DFT results

Within scalar-relativistic r²SCAN, a neutral Be atom interacting with a neutral Te atom in vacuum (most stable electronic state found, E = 0 for the dissociated atoms) (remark: not checked against measurements) is found to have a two-body interaction energy at 0.4 Å separation of 850.7 eV, a two-body interaction energy at 0.45 Å separation of 633.6 eV, a two-body interaction energy at 0.5 Å separation of 480.8 eV, a two-body interaction energy at 0.6 Å separation of 282.4 eV, a two-body interaction energy at 0.7 Å separation of 169.4 eV and a two-body interaction energy at 0.8 Å separation of 104.9 eV.
an isolated pair of neutral Xe and Hg atoms (lowest electronic state found, relative to the separate atoms) was studied in scalar-relativistic ωB97M-V (remark: not checked against measurements), where its two-body interaction energy at 2.6 Å separation equals 1.441 eV, its two-body interaction energy at 2.8 Å separation equals 0.787 eV, its two-body interaction energy at 3 Å separation equals 0.412 eV, its two-body interaction energy at 3.25 Å separation equals 0.163 eV, its two-body interaction energy at 3.5 Å separation equals 0.047 eV and its two-body interaction energy at 3.75 Å separation equals -0.003 eV.
an isolated pair of neutral Pd and Ir atoms (lowest electronic state found, relative to the separate atoms) was studied in scalar-relativistic LDA (remark: not checked against measurements), where its two-body interaction energy at 0.4 Å separation equals 7912.3 eV, its two-body interaction energy at 0.45 Å separation equals 5477.1 eV, its two-body interaction energy at 0.5 Å separation equals 3890.7 eV, its two-body interaction energy at 0.6 Å separation equals 2115.8 eV, its two-body interaction energy at 0.7 Å separation equals 1210.3 eV and its two-body interaction energy at 0.8 Å separation equals 701.8 eV.
Within scalar-relativistic PBE0, a neutral As atom interacting with a neutral I atom in vacuum (most stable electronic state found, E = 0 for the dissociated atoms) (remark: not checked against measurements) is found to have a two-body interaction energy at 0.7 Å separation of 855.0 eV, a two-body interaction energy at 0.8 Å separation of 520.7 eV, a two-body interaction energy at 0.9 Å separation of 320.6 eV, a two-body interaction energy at 1 Å separation of 203.5 eV, a two-body interaction energy at 1.1 Å separation of 133.4 eV and a two-body interaction energy at 1.2 Å separation of 89.21 eV.
a neutral Ne atom interacting with a neutral Sr atom in vacuum (most stable electronic state found, E = 0 for the dissociated atoms) was studied in scalar-relativistic r²SCAN (remark: not checked against measurements), where its two-body interaction energy at 1.8 Å separation equals 3.082 eV, its two-body interaction energy at 2 Å separation equals 1.393 eV, its two-body interaction energy at 2.2 Å separation equals 0.674 eV, its two-body interaction energy at 2.4 Å separation equals 0.371 eV, its two-body interaction energy at 2.6 Å separation equals 0.235 eV and its two-body interaction energy at 2.8 Å separation equals 0.164 eV.
a neutral F atom interacting with a neutral K atom in vacuum (most stable electronic state found, E = 0 for the dissociated atoms) was studied in scalar-relativistic PBE0 (remark: not checked against measurements), where its two-body interaction energy at 1.5 Å separation equals 0.392 eV, its two-body interaction energy at 1.6 Å separation equals -1.683 eV and its two-body interaction energy at 1.8 Å separation equals -3.965 eV.
a neutral Sr atom interacting with a neutral Pt atom in vacuum (most stable electronic state found, E = 0 for the dissociated atoms) was studied in scalar-relativistic PBE0 (remark: not checked against measurements; lacks spin-orbit coupling, which matters here), where its two-body interaction energy at 1.1 Å separation equals 146.7 eV, its two-body interaction energy at 1.2 Å separation equals 91.35 eV, its two-body interaction energy at 1.3 Å separation equals 56.68 eV, its two-body interaction energy at 1.4 Å separation equals 34.63 eV, its two-body interaction energy at 1.5 Å separation equals 20.52 eV and its two-body interaction energy at 1.6 Å separation equals 11.49 eV.
a neutral N atom interacting with a neutral Ru atom in vacuum (most stable electronic state found, E = 0 for the dissociated atoms) was studied in scalar-relativistic MP2 (remark: not checked against measurements), where its two-body interaction energy at 1 Å separation equals 26.56 eV, its two-body interaction energy at 1.1 Å separation equals 11.31 eV, its two-body interaction energy at 1.2 Å separation equals 2.530 eV and its two-body interaction energy at 1.3 Å separation equals -2.514 eV.